We ran HISS+SOC on LiLu2NbO6 in P21/c, monoclinic (+1.6% (010) biaxial strain) and found that its electron effective mass m* is 1.40 mₑ. When Cd2ZnWO6 in P21/c, monoclinic ([001]–[010] shear strain: +4.5%) is calculated with DFT (r2SCAN), the electron effective mass m* is 0.78 mₑ. When C4H3Cl2NS in P21/c, monoclinic (6 GPa) is calculated with DFT (LDA), the electron effective mass m* is 1.11 mₑ. When C12H12S4 in P21/c (at 1 GPa) is calculated with HSE06+D3(BJ) (remark: doubtful), the electron effective mass m* is 5.30 mₑ.